As, free-standing 2D crystal
functional: HSE06
electron affinity χ: 3.6 eV